{"compound": "Mg2RhAl3", "space_group": "P63/mmc", "method": "LAK", "DOS near E_F (about ±0.4 eV) [states/eV per atom]": 0.375}
{"compound": "Ba2Au3Zn4Al", "space_group": "P-4m2", "system": "neutral Zn monovacancy (site 2 of 3), 40 atoms per supercell, pure elements as reference", "method": "PET-OMat-S (machine-learned potential)", "E_form [eV]": 0.54}
{"compound": "Hg2Zn4STe5", "space_group": "Cm", "system": "neutral Hg monovacancy (next to 1 S and 3 Te), 36 atoms per supercell, pure elements as reference", "method": "HSE06 hybrid DFT", "remark": "doubtful: it includes the strain energy of another functional's geometry", "E_form [eV]": 2.35}
{"compound": "Cd4Hg2S5Te", "space_group": "C222", "system": "neutral antisite Te on the S sublattice (site 1 of 3), supercell of 24 atoms", "method": "DFT (PBEsol)", "calculated HOMO-LUMO gap [eV]": 0.184}
{"compound": "MgScPt", "space_group": "Pnma", "system": "neutral antisite Sc on the Mg sublattice, supercell of 24 atoms", "method": "r2SCAN meta-GGA", "DOS near E_F (about ±0.4 eV) [states/eV per atom]": 0.671}
{"compound": "(11-20) GaAl4AsSb4 surface", "space_group": "R3m", "system": "8.6 Å thick layer", "method": "r2SCAN meta-GGA", "specific surface energy [J/m2]": 0.60}
{"compound": "La2AuCu", "system": "(110)-oriented film, around 8 Å in thickness, indices relative to the ordered structure's axes, outermost Au exchanged for Ag", "method": "mBEEF", "electron work function [eV]": 2.99}
{"compound": "Rh3In2S2", "space_group": "R-3m", "method": "r2SCAN meta-GGA", "enthalpy of formation [eV atom⁻¹]": -0.63}
{"compound": "Ta10Nb", "space_group": "C2/m", "method": "DFT (PBEsol)", "bulk modulus K [GPa]": 205}
{"compound": "NbWSi3C5", "space_group": "P3m1", "method": "rMS-RPBEl", "DOS near E_F (about ±0.4 eV) [states/eV per atom]": 0.293}
{"compound": "Fe4CoNi3B4", "space_group": "Amm2", "system": "neutral antisite B on the Fe sublattice (next to 4 B, 1 Co, 3 Fe and 7 Ni), supercell of 36 atoms", "method": "r2SCAN meta-GGA", "mean outward displacement of first-shell atoms from the defect site [Å]": -0.020, "largest atomic shift in the host crystal [Å]": 0.221}
{"compound": "(001) Ag4Cu surface", "space_group": "C2/c", "system": "9.2 Å thick layer", "method": "r2SCAN meta-GGA", "DOS near E_F (about ±0.2 eV) [states/eV per atom]": 0.303}
{"compound": "Pd2Au3In3", "space_group": "P31m", "system": "Ag substituting for Au, 1 in 9", "method": "vdW-DF2", "DOS near E_F (about ±0.4 eV) [states/eV per atom]": 0.363}
{"compound": "CaY2Au3", "space_group": "P4/mmm", "system": "(110) surface, 10.1 Å film", "method": "HSE12s+SOC", "calculated band gap [eV]": 0.00}
{"compound": "Sc3RhCu2", "space_group": "P-3m1", "method": "DFT (PBEsol)", "calculated band gap [eV]": 0.00}
{"compound": "Hf2SnS6", "space_group": "P-31m", "system": "sheet, 1 layer", "method": "rVV10", "ionization energy [eV]": 6.75}
{"compound": "Pt3TeS2Se3", "space_group": "Cm", "system": "neutral S monovacancy (site 2 of 2), 27 atoms per supercell, pure elements as reference", "method": "SevenNet-0 (machine-learned potential)", "remark": "doubtful: it includes the strain energy of another functional's geometry", "E_form [eV]": 0.20}
{"compound": "C49 ZrSi2", "system": "Sc at the Zr position, doped with 10% scandium", "method": "HSE06 hybrid DFT", "DOS near E_F (about ±0.4 eV) [states/eV per atom]": 0.178}
{"compound": "Bi2FeAlO6", "space_group": "R-3", "method": "r2SCAN meta-GGA", "remark": "not the ground state", "a [Å]": 5.527, "c-axis length [Å]": 13.17}
{"compound": "Hf5Pd3", "space_group": "P4/mmm", "system": "(110) surface, 9.1 Å film", "method": "r2SCAN meta-GGA", "DOS near E_F (about ±0.2 eV) [states/eV per atom]": 0.756}
{"compound": "(100) AgCuZn2 surface", "space_group": "I-4m2", "system": "9.3 Å thick layer", "method": "DFT-LDA", "electron work function [eV]": 4.60}
{"compound": "Sn2Ge3Se2Te3", "space_group": "R3m", "method": "r2SCAN meta-GGA", "a [Å]": 4.196, "c-axis length [Å]": 55.40}
{"compound": "Nb4N5", "space_group": "I4/m", "system": "O at the N position (5-fold site), substituted fraction x = 1/20", "method": "DFT (PBEsol)", "ΔE_sub [eV]": -1.81}
{"compound": "Pt8Te", "space_group": "I4/mmm", "method": "r2SCAN meta-GGA", "atomic volume [A^3/atom]": 16.0}
{"compound": "CoPt2", "space_group": "I4/mmm", "system": "(110) surface, 9.6 Å film", "method": "DFT (PBEsol)", "calculated band gap [eV]": 0.00}
{"compound": "SnGeSSe3", "space_group": "Cm", "system": "two-dimensional structure, 1 ML", "method": "rVV10", "remark": "doubtful", "CBM depth below vacuum [eV]": 5.75}
{"compound": "monoclinic MgWO4", "system": "Re at the W position, substituted fraction x = 1/4", "method": "rev-vdW-DF2", "net spin magnetic moment per cell [μ_B]": 1}
{"compound": "Cd5Se4Te", "space_group": "I-4", "system": "(100) surface, 4.9 Å film", "method": "r²SCAN+D3(BJ)", "CBM depth below vacuum [eV]": 4.10}
{"compound": "Nb2GaC MAX phase", "space_group": "P63/mmc", "system": "Mn substituting for Nb, 1 in 16", "method": "HSE06 hybrid DFT", "DOS near E_F (about ±0.4 eV) [states/eV per atom]": 0.311, "DOS spin polarization near E_F [%]": -0.11, "net spin magnetic moment per cell [μ_B]": 4.073, "highest spin magnetic moment among all atomic sites [μ_B]": 3.858}
{"compound": "(001) Co5Pt2 surface", "space_group": "C2/m", "system": "11.4 Å thick layer", "method": "MACE-MPA-0 (machine-learned potential)", "specific surface energy [J/m2]": 2.18}
{"compound": "NbMoGe4", "space_group": "C2/m", "method": "DFT (PBEsol)", "DOS near E_F (about ±0.4 eV) [states/eV per atom]": 0.327}
{"compound": "Sc2CoGa", "space_group": "Fm-3m", "method": "MACE-MPA-0 (machine-learned potential)", "remark": "not the ground state", "lowest Γ-point phonon frequency excluding acoustic modes (imaginary reported as negative) [cm^-1]": 44.25}